Simulation summary

trigonal VYKBr6 (space group P-31c, trigonal); r2SCAN + SOC; magnetic anisotropy constant: 0.0039 MJ/m³; magnetic anisotropy energy: 0.0073 meV per magnetic atom; spin magnetisation: 0.12 T
hexagonal Cu9Mn3Gd2P7 (space group P-6, hexagonal); r2SCAN; magnetisation: 0.36 T; spin polarisation at Fermi level: 12 %
Sc3TeS (space group P21/m); r2SCAN; elastic constant (C44): 58.1 GPa; elastic constant (C55): 37.8 GPa; elastic constant (C66): 61.7 GPa; elastic constant (C15): 5.2 GPa; elastic constant (C25): 0.5 GPa; elastic constant (C35): -6.7 GPa
hexagonal MgSHI (space group P6_3mc, hexagonal); r2SCAN shifted to the HSE06 gap + SOC; onset of direct absorption at 1 per μm: 4.42 eV; computed onset above band gap: 0.46 eV; onset of direct absorption at 10 per μm: 4.97 eV; direct absorption at 589 nm: 0.00 per μm; efficiency of an ideal solar cell 0.5 μm thick by direct absorption: 0.0 %